WC gives RuFeSi$_{2}$ (P4/mmm, tetragonal) (remark: doubtful: it includes the strain energy of another functional's geometry) an energy of mixing ΔE$_{mix}$ (reference states: FeSi and RuSi, both in space group Pm$\bar{3}$m) of 68.09 meV atom⁻¹.